DFT results

GaIn₇SSe₇ (Pm), neutral interstitial O, 32-atom cell, from the pure elements / HSE06+D3(BJ) (remark: doubtful: it includes the strain energy of another functional's geometry) / defect formation energy: -2.19 eV
Ba₃La₃MgSe₈ (R3̄m), neutral La-site vacancy, 30-atom cell, from the pure elements / r2SCAN meta-GGA / defect formation energy: 5.17 eV
SrBPO5 (P3121), neutral O vacancy (next to 1 P), 24-atom cell, from the pure elements / HSE06 hybrid DFT / defect formation energy: 4.48 eV
LaTi2AlO6 (Pmc21), neutral O vacancy (site 1 of 4), 40-atom cell, from the pure elements / MACE-MPA-0 (machine-learned potential) / defect formation energy: 5.36 eV
Ca₂HfSb₄Zr (P2/m), neutral antisite Sb on the Hf sublattice, 32-atom cell, from the pure elements / r2SCAN meta-GGA / defect formation energy: 2.39 eV
Co₂Ga₄Zr₃ (P6̄), neutral antisite Ga on the Co sublattice (next to 3 Ga and 6 Zr), 27-atom cell, from the pure elements / DFT (PBEsol) / defect formation energy: -0.09 eV
CdSe₄Sn₃ (R3̄m), neutral antisite Cd on the Sn sublattice (site 2 of 2), 32-atom cell, from the pure elements / optB86b-vdW (remark: doubtful: it includes the strain energy of another functional's geometry) / defect formation energy: 0.13 eV
InSe₃Y (R3̄), neutral Se-site vacancy, 30-atom cell, from the pure elements / DFT-LDA (remark: doubtful: it includes the strain energy of another functional's geometry) / defect formation energy: 2.33 eV
iron(II) pyrophosphate (Fe₂P₂O₇) (P2₁/c), neutral interstitial Cu, 44-atom cell, from the pure elements / DFT (PBEsol) / defect formation energy: 2.54 eV
C₃NbSiW (P3m1), neutral antisite Si on the W sublattice, 24-atom cell, from the pure elements / r2SCAN-L (remark: doubtful: it includes the strain energy of another functional's geometry) / defect formation energy: -0.83 eV
CdMg₂Te₄Zn (R3m), neutral antisite Mg on the Cd sublattice, 32-atom cell, from the pure elements / DFT (PBEsol) / defect formation energy: -0.88 eV
SnTa₃ (P4/mmm), neutral antisite Ta on the Sn sublattice, 32-atom cell, Ta-rich / PET-OMAD-S (machine-learned potential) / defect formation energy: 0.27 eV